Simulation summary

[RPBE//r²SCAN+rVV10] Ge(001) surface with a 2×1 surface unit cell and H termination, reaction PH3(g) + H* → PH2* + H2(g) (exchange with a surface group; the two bonds swap partners) at a surface Sn atom next to Ge, 2.56 nm² surface cell (remark: not checked against measurements): E_ads of the unreacted molecule (negative = bound) = 0.11 eV, reaction energy from separated reactants to separated products = -0.29 eV, reaction energy ΔE, separated reactants → adsorbed products (before desorption) = -0.24 eV, energy cost of desorbing the gaseous product from the surface = -0.05 eV
[r²SCAN + Landauer transport] the Σ7 (321)[-111] symmetric tilt grain boundary in fcc Al (remark: this method missed its lab check): area-specific resistance = 0.377 fΩ m², 1 − T̄ (T̄ = mean electron transmission probability) = 34.5 %, area-normalized Landauer conductance = 0.9156 ×10¹⁵ S/m²
[r2SCAN] amorphous indium gallium oxide (In:Ga = 3:1 in atomic ratio) with interstitial hydrogen, N = 180 atoms, sample 6 (remark: a learned potential made the glass; not checked against measurements; the RPA puts such levels lower in energy): (+1/-1) transition level below the conduction band minimum (most stable site for each charge state, hydride only for charge -1) = -1.17 eV, energy separation E_C − E_T for the +1/-1 transition between the lowest-energy sites of the two charge states = -0.90 eV
[rev-vdW-DF2//r²SCAN+rVV10] TiN(111) surface with a full O monolayer at bulk-continuation N sites, one in three O present as O-H, MoO2Br2 adsorbed, 0.93 nm² supercell (remark: not checked against measurements; crowded by its periodic images; the adsorbed molecule is an ion): molecular E_ads, negative for exothermic adsorption = -0.99 eV
[PBEsol] AlN (P63mc), ordered alloy with Sc on 1 of 2 Al sites, wurtzite structure, neutral AlScN2 cell of symmetry P3m1, Sc fills whole (0001) planes, in tension along [0001], other stresses relaxed (remark: not checked against measurements; earlier instabilities weren't tested): theoretical tensile strength, taken at the first true-stress peak = 29.9 GPa, engineering strain at the peak of the tensile stress–strain curve = 21.2 %, change in ideal tensile strength relative to the pure host = -27.3 %
[r²SCAN ΔSCF] amorphous In-Ga-Zn-O (In:Ga:Zn = 3:1:2), O atom (neighbours Ga at 1.86 Å (which has 4 O), In at 2.09 Å (5 O), In at 2.13 Å (5 O)), quenched structure 5, no defects (remark: not checked against measurements; a learned potential made the glass): core-electron binding energy shift ΔCEBE of O 1s from the O mean in the defect-free film = 0.12 eV
[a collision-limit estimate on PBE0-D3(BJ)] gas-phase reaction SiMe3(OMe) → SiMe2(OMe) + Me (remark: not checked against measurements): maximum possible log10 k∞ at 200 °C, k∞ in s⁻¹ = -22.6, maximum possible log10 k∞ at 300 °C, k∞ in s⁻¹ = -15.3, maximum possible log10 k∞ at 400 °C, k∞ in s⁻¹ = -10.3
[a collision-limit estimate on ωB97M(2)//PBE0-D3(BJ)] gas-phase reaction SnI4 → SnI3 + I (remark: not checked against measurements): maximum possible log10 k∞ at 200 °C, k∞ in s⁻¹ = -7.4, maximum possible log10 k∞ at 300 °C, k∞ in s⁻¹ = -3.0, maximum possible log10 k∞ at 400 °C, k∞ in s⁻¹ = 0.1
[rev-vdW-DF2] clean Cu(100), ordered monolayer of the phosphonic acid C11H25O3P (R-PO(OH)2 → RPO3H* + ½ H2, R = undecyl), packing density 4.51 molecules/nm², 2 per supercell (remark: this kind of calculation missed its lab check; such changes were mostly too negative): work function shift relative to the uncoated surface = -0.86 eV
[RPBE + dilute-defect thermodynamics] tetragonal Al3Ti (I4/mmm, #139), Al vacancy, Al 2b site, D0_22 structure (remark: not checked against measurements): effective defect formation energy in the stoichiometric compound at low temperature = 2.09 eV
[HSE06 on r²SCAN geometries] amorphous In-Ga-Zn-O (In:Ga:Zn = 5:1:3), Zn atom (bonded to 5 O at 2.01 to 2.11 Å), quenched structure 3, no defects (remark: such values missed their lab check; a learned potential made the glass): ⁶⁷Zn NMR quadrupolar coupling parameter C_Q = 21.0 MHz
[harmonic transition-state theory on rev-vdW-DF2] dissociation of adsorbed SiICH3 into SiCH3* and I* on Si-terminated t-MoSi2(112) (tetragonal) (remark: this method missed its lab check on barriers; the surface itself rearranges; the saddle is mainly another motion than the bond's breaking): log10 of the reverse rate coefficient in s⁻¹ per surface site at 300 °C, for unit coverages of the reacting species = 8.3